Computed values

Task: estimate the HSE06 ΔSCF on r²SCAN+rVV10 geometries result for an O atom (in C4H12NO3Si; bonded to H and O; donating an H bond to O) of the adsorbed product of the step O-SiMe2(NMe2)* + O3 → O-SiMe(NMe2)(CH2-OOOH)* (earlier: SiMe2(NMe2)2 binds at O-H and loses NMe2 as HNMe2) on low-cristobalite SiO2 (101) facet terminated by single silanols at 4.9/nm² (θ = 0.61 nm⁻²) (remark: not checked against measurements; the product may have lower forms; less sure, as electrons probably drifted into a level that the hole pulls down).
Answer: ΔE_B(O 1s) relative to O-bound O in O3 gas -2.10 eV

Q: What does scalar-relativistic Hartree-Fock give for the isolated neutral B–S diatomic system (lowest electronic state found, classical scattering, repulsive part of the potential, vs. center-of-mass energy) (remark: not checked against measurements)?
A: The MTCS at 100 eV is 1.91 Å², the MTCS at 300 eV is 0.916 Å², the MTCS at 1000 eV is 0.366 Å² and the MTCS at 3000 eV is 0.130 Å².

Q: What does LAK on r²SCAN geometries give for an O atom (bonded to 2 In and 2 Zn; 2.61 Å from the defect) at an O vacancy (charge +2; the missing O was bonded to 1 In and 3 Zn; nearest metals Zn at 2.3 Å, Zn at 2.3 Å, Zn at 2.5 Å, In at 2.5 Å and Zn at 3.0 Å) in amorphous InZnO_x (In/Zn = 1/1) (remark: such values missed their lab check; a learned potential made the glass)?
A: The ¹⁷O quadrupolar coupling constant C_Q is 3.00 MHz.

Task: estimate the r²SCAN+rVV10 result for a vacancy of N in free-standing monolayer h-BN (remark: the conduction band edge is a weakly bound state; such values missed their lab check).
Answer: E_c − ε(+/0) 3.17 eV and E_c − ε(0/−) 0.97 eV

Task: estimate the optB88-vdW//rev-vdW-DF2 result for BHOC(CH3)(CHC(CH3)(O))(ads) → BOC(CH3)(CHC(CH3)(O))(ads) + H(ads) on Ir(211) (remark: the same calculation in rev-vdW-DF2 missed its lab check).
Answer: E_TS − E_IS, with the adsorbed reactant as initial state 0.38 eV

Q: What does HSE06-D3(BJ) on r²SCAN+rVV10 geometries give for an antiparallel bilayer of PtS2 sliding from AbC AcB to AbC BaC stacking (at +4% biaxial strain, sites lettered from the bottom, anions in capitals) (remark: not checked against measurements)?
A: The change in the electrostatic potential discontinuity, top-side minus bottom-side vacuum is -194.9 mV and the 2D ferroelectric polarization (half the magnitude of the out-of-plane dipole change per area on switching) is 0.863 pC/m.

Q: What does r²SCAN+rVV10 give for an unsupported w-ZnO(0001) film (P6_3mc, 2 cation layers) (2×2 cell, with 1 × (O²⁻ added on the positive face and O²⁻ taken off on the negative face) per 36 Å² cell, faces named by its polarization as cut) (remark: not checked against measurements; the film left that phase as it relaxed, and what it became depends on the search; the phase may yet survive in DFT; the k-mesh can miss a band edge)?
A: The ionization potential (IP) on the positive-polarization side is 5.46 eV, the ionisation energy I of the surface with negative bound charge is 5.46 eV, the electron affinity (EA) on the face with positive polarisation charge is 3.64 eV, the E_vac − E_CBM at the negative polar face is 3.65 eV and the calculated bandgap (counting any surface states) is 1.82 eV.

Task: estimate the rev-vdW-DF2 result for Co/Si-terminated CoSi2(110) with one Co atom 3.8 Å below the surface replaced by P (remark: this method missed its lab check on pure metals).
Answer: E_f(P_Co) vs. PH3(g) − 3/2 H2(g) and FM solid Co 1.34 eV

Task: estimate the PBEsol ΔSCF on r²SCAN+rVV10 geometries result for an N atom (in C11H24HfN3; bonded to H, 2 C and Hf; donating an H bond to O) of reacted HfCp(NMe2)3 (turned into C11H24HfN3 (with H from the slab, on O)) on hydroxylated monoclinic ZrO2(-111), with 4.5 bridging OH per nm² (coverage 0.75 per nm²) (remark: not checked against measurements; other products may be lower).
Answer: ΔBE(N 1s) vs. N bonded to 2 C and 1 Hf in HfCp(NMe2)3(g) 0.85 eV

Task: estimate the a collision-limit estimate on ωB97M-V//PBE0-D3(BJ) result for the gas-phase reaction GeF4(SMe2) → GeF4 + Me2S (remark: not checked against measurements; at the collision or kT/h limit).
Answer: upper bound on log10(k∞/s⁻¹) at 300 °C 13.1

Task: estimate the harmonic transition-state theory on RPBE//rev-vdW-DF2 result for hfac* + CH3OH* → Hhfac* + CH3O* on Rh(211) (Hhfac: hexafluoroacetylacetone (enol), hfac: hexafluoroacetylacetonate).
Answer: log10 of the forward rate constant in s⁻¹ at 200 °C, per site at unit coverages 11.0, log10 of the forward rate constant in s⁻¹ at 300 °C, per site at unit coverages 11.2, log10 of the forward rate constant in s⁻¹ at 400 °C, per site at unit coverages 11.3 and log10 of the reverse rate constant in s⁻¹ at 300 °C, per site at unit coverages 6.4

Q: What does LAK on r²SCAN geometries give for an O atom (bonded to 1 In, 2 Ga and 1 Zn at 1.90 to 2.25 Å) in non-crystalline InGaZnO4 (quenched structure 3, no defects) (remark: such values missed their lab check; a learned potential made the glass)?
A: The ¹⁷O quadrupolar coupling constant C_Q is 3.22 MHz.

Q: What does ωB97X-D3(BJ) give for gaseous MoO2Cl2(SMe2)⁻ (doublet, anion of: dichloro(dimethyl sulfide)dioxomolybdenum)?
A: The net Hirshfeld charge on the Mo atom is 0.60 e, the Hirshfeld charge on each O atom is -0.47 e, the lowest net atomic charge on Cl from Hirshfeld population analysis is -0.39 e, the most positive stockholder (Hirshfeld) charge of any Cl atom is -0.38 e, the Hirshfeld charge on the dimethyl sulfide ligand is 0.09 e and the Hirshfeld spin on Mo is 0.74.

Task: estimate the r²SCAN+rVV10 result for HfO2, tetragonal, S.G. P42/nmc, cation sites 6.25% Sc and 3.12% W (fully relaxed, single Hf29Sc2WO64 SQS) (remark: not checked against measurements).
Answer: one third of the trace of the optical dielectric tensor 4.81

Task: estimate the DFT (PBEsol) result for a single Ta adatom on Cu(100) (remark: the same calculation in r2SCAN+rVV10 missed its lab check on metal adatoms; functionals disagree on its spin).
Answer: adsorption energy relative to the free atom (negative = bound) -5.259 eV

Q: What does PBEsol ΔSCF on r²SCAN+rVV10 geometries give for a C atom (in C5MoO5; bonded to O and Mo; one of 3 alike) of reacted Mo(CO)6 (split into C5MoO5 (on Mo and O) and CO (on Mo)) on Mo(110), with half a layer of O in threefold hollows (2×1) (coverage 0.89 per nm²) (remark: not checked against measurements; other products may be lower)?
A: The C 1s core-level shift (work function of the adsorbate-free surface added) with respect to C bound to O and Mo in gaseous molybdenum hexacarbonyl is -2.23 eV.

Q: What does r²SCAN+rVV10//rev-vdW-DF2 give for the conversion of adsorbed AlH(CH3)2 and adsorbed IrCl(CO)3 into adsorbed AlH(CH3)2Cl and adsorbed Ir(CO)3 on Al/Ir-terminated IrAl(110) (remark: this method puts whole depositions too far uphill; a bond is so stretched that an adsorbate may be little more than its pieces)?
A: The reaction energy relative to isolated adsorbed species, without coadsorbate interactions is -0.86 eV.

Q: What does transition-state theory on r²SCAN+rVV10 give for a single W atom adsorbed on Re(0001) (remark: this method missed its lab check on barriers)?
A: The hop frequency per pathway in the easiest direction at 25 °C is 2.1e+06 s⁻¹, the hop frequency per pathway in the easiest direction at 100 °C is 3.4e+07 s⁻¹, the hop frequency per pathway in the easiest direction at 250 °C is 8e+08 s⁻¹ and the hop frequency per pathway in the easiest direction at 400 °C is 4.6e+09 s⁻¹.

Q: What does r²SCAN ΔSCF on HSE06 geometries give for a Si atom (bonded to 4 O at 1.57 to 1.69 Å; 2.1 Å from the defect's centre; 0.1 Å into the amorphous SiO2 from the interface) at an O vacancy (charge +2; 2.1 Å into the amorphous SiO2 from the interface) in a stack of orthorhombic Hf0.5Zr0.5O2(100) on amorphous SiO2 (remark: atoms' shifts narrowly missed their lab check; one small model of the interface; the alloy is an ordered stand-in; includes a wider rearrangement of the stack; the frozen core made Si's shifts 12% too large in test molecules)?
A: The ΔE_B(Si 2p) relative to the same atom in the defect-free system is -0.16 eV.

Q: What does r2SCAN meta-GGA give for an O atom (bonded to 1 In, 1 Ga and 2 Zn at 1.87 to 2.41 Å) in amorphous In-Ga-Zn-O (In:Ga:Zn = 1:1:4) (quenched structure 2, no defects) (remark: such values missed their lab check; a learned potential made the glass)?
A: The ¹⁷O quadrupolar coupling constant C_Q is 3.86 MHz and the quadrupole asymmetry parameter η is 0.46.

Task: estimate the r²SCAN with spin–orbit coupling result for Hf2PdH2 (space group I4/mmm) (r2SCAN structure).
Answer: mean Fermi velocity v_F 4.25 ×10⁵ m/s

Task: estimate the optB88-vdW//rev-vdW-DF2 result for splitting of SiH3SiH2* into co-products SiH3* and SiH2* on the (0001) face of ruthenium (remark: the same calculation in rev-vdW-DF2 missed its lab check; an adsorbate has partly split).
Answer: E_TS − E_IS, with the adsorbed reactant as initial state 0.28 eV

Q: What does DFT-LDA give for polar orthorhombic (Pca21) HfO2 with Sc on 6.25% of the cation sites and F on 3.12% of the anion sites (stress-free, one quasi-random Hf30Sc2O62F2 cell) (remark: not checked against measurements)?
A: The a-axis length is 5.179 Å, the b is 4.976 Å and the cell length c is 5.003 Å.

Q: What does HSE06 on r²SCAN geometries give for an O atom (bonded to 3 In and 1 Ga; 3.06 Å from the defect) at interstitial H (charge -1; as a hydroxyl; nearest metals Ga at 2.4 Å, Zn at 2.5 Å, Ga at 2.8 Å, Ga at 2.9 Å and In at 3.0 Å) in amorphous In-Ga-Zn-O (In:Ga:Zn = 4:2:3) (remark: such values missed their lab check; a learned potential made the glass; it may ionize in a larger cell; metals trap two of the electrons, and in HSE06 such forms are almost never as stable as charge +1; includes a lasting rearrangement of the glass)?
A: The ¹⁷O quadrupolar coupling constant C_Q is -2.33 MHz.